Calculated properties

perovskite PbTiO3, stress-free, space group P4mm, pseudocubic axes a ≤ b ≤ c | PBEsol (remark: not checked against measurements; functionals give different forms of the perovskite cell; the cell is polar, so this may be a frozen ferroelectric's response) | ionic polarisation (point-charge model, formal valences) 65.4 μC/cm²
anatase-phase TiO2 in which 2 Sc and 1 W replace Ti atoms in a cell of 8 formula units, lowest in energy of the configurations sampled, Cm structure relaxed to zero stress, undistorted anatase axes a ≤ b | LDA (remark: not checked against measurements; functionals disagree on whether it's polar; the cell is polar, so this may be a frozen ferroelectric's response; includes local shifts around the defects) | ionic polarisation (point-charge model, formal valences) 2.8 μC/cm²
layered Ruddlesden-Popper perovskite Ba3Ti2O7, stress-free, space group Fmm2, the ideal Ruddlesden-Popper cell's axes a ≤ b | LDA (remark: not checked against measurements; functionals disagree on how polar it is; the cell is polar, so this may be a frozen ferroelectric's response) | ionic polarisation (point-charge model, formal valences) 6.0 μC/cm²
(Y, F) co-substituted perovskite SrTiO3 (1 Y on Ti sites and 1 F on O sites per 4 formula units), zero-stress geometry in P1, lowest-energy atomic arrangement found, axes chosen so that apc ≤ bpc ≤ cpc | LDA (remark: not checked against measurements; the cell is polar, so this may be a frozen ferroelectric's response; omits the quantum motion that keeps real SrTiO3 non-polar; includes local shifts around the defects) | ionic polarisation (point-charge model, formal valences) 11.9 μC/cm²
(N + F)-doped rutile TiO2 (16-f.u. cell, O sites substituted with 1 N and 1 F), lowest arrangement found, stress-free, space group Fmm2, the ideal rutile cell's axes a ≤ b | PBEsol (remark: not checked against measurements; functionals disagree on how polar it is; the cell is polar, so this may be a frozen ferroelectric's response; undoped rutile TiO2 comes out much too soft; includes local shifts around the defects) | ionic polarisation (point-charge model, formal valences) 9.5 μC/cm²
rutile-type TiO2 with 2 substitutional Al on the Ti sublattice and 1 vacancy on the O sublattice per 8-formula-unit cell, (110) film with in-plane lattice fixed to SnO2, most favorable arrangement found, P1 symmetry, a ≤ b in the ideal rutile frame | LDA (remark: not checked against measurements; the cell is polar, so this may be a frozen ferroelectric's response; undoped rutile TiO2 comes out much too soft; includes local shifts around the defects) | ionic polarisation (point-charge model, formal valences) 12.0 μC/cm²
SrTiO3–SrHfO3 perovskite superlattice with (110) orientation, P21 structure at zero stress, 1 + 1 cation planes per period, a ≤ b (pseudocubic) | LDA (remark: not checked against measurements; the cell is polar, so this may be a frozen ferroelectric's response; omits the quantum motion that keeps real SrTiO3 non-polar) | ionic polarisation (point-charge model, formal valences) 14.1 μC/cm²
perovskite SrTiO3, (110) film clamped to the lattice of SrRuO3, space group Cc, pseudocubic axes a ≤ b | r2SCAN+rVV10 (remark: not checked against measurements; functionals disagree on how polar it is; the cell is polar, so this may be a frozen ferroelectric's response; its symmetry isn't settled; omits the quantum motion that keeps real SrTiO3 non-polar) | ionic polarisation (point-charge model, formal valences) 11.0 μC/cm²
(Y, Al) co-substituted perovskite CaTiO3 (2 Y on Ca sites and 2 Al on Ti sites per 8 formula units), one SQS supercell relaxed to zero stress, P1 symmetry, pseudocubic a ≤ b ≤ c | r2SCAN+rVV10 (remark: not checked against measurements; the perovskite cell's tilts and polarity may come from its cation order; the cell is polar, so this may be a frozen ferroelectric's response; includes local shifts around the defects) | ionic polarisation (point-charge model, formal valences) 8.7 μC/cm²
perovskite cell of 8 SrTiO3 units with 1 of its titanium atoms replaced by carbon, stress-free, space group P1, pseudocubic axes a ≤ b ≤ c | LDA (remark: not checked against measurements; the cell is polar, so this may be a frozen ferroelectric's response; omits the quantum motion that keeps real SrTiO3 non-polar; includes local shifts around the defects) | ionic polarisation (point-charge model, formal valences) 31.6 μC/cm²
SrTiO3–CaTiO3 perovskite superlattice with (111) orientation, cation planes per layer: 1 and 3 alternating, stress: 0, space group: P21, axes: pseudocubic, a ≤ b ≤ c | r2SCAN+rVV10 (remark: not checked against measurements; functionals disagree on how polar it is; the cell is polar, so this may be a frozen ferroelectric's response; omits the quantum motion that keeps real SrTiO3 non-polar) | ionic polarisation (point-charge model, formal valences) 6.1 μC/cm²
SrTiO3 crystallized in a perovskite lattice, (001) film clamped to the lattice of BaSnO3, space group Ima2, pseudocubic axes a ≤ b | r2SCAN+rVV10 (remark: not checked against measurements; the cell is polar, so this may be a frozen ferroelectric's response; omits the quantum motion that keeps real SrTiO3 non-polar) | ionic polarisation (point-charge model, formal valences) 43.1 μC/cm²
rutile phase of TiO2, (100) film at +2% biaxial strain, space group Pnn2, the ideal rutile cell's axes | r2SCAN+rVV10 (remark: not checked against measurements; functionals disagree on how polar it is; the cell is polar, so this may be a frozen ferroelectric's response; undoped rutile TiO2 comes out much too soft) | ionic polarisation (point-charge model, formal valences) 15.7 μC/cm²
anatase-phase TiO2 in which 1 Be and 1 W replace Ti atoms in a cell of 8 formula units, most stable arrangement identified, P1 cell fully relaxed at 0 GPa, ideal anatase axis convention with a ≤ b | PBEsol (remark: not checked against measurements; the cell is polar, so this may be a frozen ferroelectric's response; includes local shifts around the defects) | ionic polarisation (point-charge model, formal valences) 12.6 μC/cm²
4-formula-unit perovskite SrTiO3 cell containing 1 Zn in place of Ti and 1 vacant O site, lowest-energy config. found, stress = 0, SG Cm, pseudocubic a ≤ b ≤ c | r2SCAN+rVV10 (remark: not checked against measurements; the cell is polar, so this may be a frozen ferroelectric's response; its symmetry isn't settled; omits the quantum motion that keeps real SrTiO3 non-polar; includes local shifts around the defects) | ionic polarisation (point-charge model, formal valences) 15.0 μC/cm²
rutile TiO2 with 2 Al for Ti and 1 O vacancy in 16 formula units, lowest arrangement found, (101) film clamped to the lattice of RuO2, space group P1, the ideal rutile cell's axes | PBEsol (remark: not checked against measurements; the rutile cell can't hold a distortion that may lower it; for one orientation of the dopants; the cell is polar, so this may be a frozen ferroelectric's response; undoped rutile TiO2 comes out much too soft; includes local shifts around the defects) | ionic polarisation (point-charge model, formal valences) 8.1 μC/cm²
tin-alloyed rutile TiO2 containing 1 Sn in place of Ti per 8 formula units, (110) film coherently strained to IrO2, space group P1, ideal rutile axes with a ≤ b | LDA (remark: not checked against measurements; the cell is polar, so this may be a frozen ferroelectric's response; undoped rutile TiO2 comes out much too soft; includes local shifts around the defects) | ionic polarisation (point-charge model, formal valences) 14.3 μC/cm²
anatase polymorph of TiO2 with substitution of 1 Ti by La and 1 O by F in every 16 formula units, most stable configuration found, fully relaxed, Pm symmetry, ideal anatase axes, a ≤ b | PBEsol (remark: not checked against measurements; the cell is polar, so this may be a frozen ferroelectric's response; includes local shifts around the defects) | ionic polarisation (point-charge model, formal valences) 2.9 μC/cm²
perovskite SrHfO3 with 1 Ta for Hf and 1 N for O in 8 formula units, lowest arrangement found, stress-free, space group P1, pseudocubic axes a ≤ b ≤ c | PBEsol (remark: not checked against measurements; the cell is polar, so this may be a frozen ferroelectric's response; includes local shifts around the defects) | ionic polarisation (point-charge model, formal valences) 2.8 μC/cm²
anatase-phase TiO2 in which 1 Al and 1 V replace Ti atoms in a cell of 8 formula units, most stable arrangement identified, P2 cell fully relaxed at 0 GPa, ideal anatase axis convention with a ≤ b | r2SCAN+rVV10 (remark: not checked against measurements; functionals disagree on whether it's polar; the cell is polar, so this may be a frozen ferroelectric's response; includes local shifts around the defects) | ionic polarisation (point-charge model, formal valences) 3.5 μC/cm²
SrTiO3 crystallized in a perovskite lattice, (111) film biaxially strained by -0.5%, P1 structure, pseudo-cubic cell with a ≤ b ≤ c | PBEsol (remark: not checked against measurements; functionals disagree on whether it's polar; the cell is polar, so this may be a frozen ferroelectric's response; its symmetry isn't settled; omits the quantum motion that keeps real SrTiO3 non-polar) | ionic polarisation (point-charge model, formal valences) 9.3 μC/cm²
Hf-alloyed anatase TiO2 with 4 Hf on the Ti sublattice per 8 formula units, one quasirandom arrangement, vanishing stress tensor, sp. gr. P21, ideal anatase crystal axes labeled so that a ≤ b | PBEsol (remark: not checked against measurements; the cell is polar, so this may be a frozen ferroelectric's response; includes local shifts around the defects) | ionic polarisation (point-charge model, formal valences) 3.5 μC/cm²
perovskite cell of 8 SrTiO3 units with 1 of its titanium atoms replaced by zirconium, stress-free, space group R3, pseudocubic axes a ≤ b ≤ c | PBEsol (remark: not checked against measurements; the cell is polar, so this may be a frozen ferroelectric's response; omits the quantum motion that keeps real SrTiO3 non-polar; includes local shifts around the defects) | ionic polarisation (point-charge model, formal valences) 18.0 μC/cm²
perovskite CaTiO3 with 3 Sn for Ti in 8 formula units, one quasi-random cell, stress-free, space group P1, pseudocubic axes a ≤ b ≤ c | PBEsol (remark: not checked against measurements; the cell is polar, so this may be a frozen ferroelectric's response; includes local shifts around the defects) | ionic polarisation (point-charge model, formal valences) 5.5 μC/cm²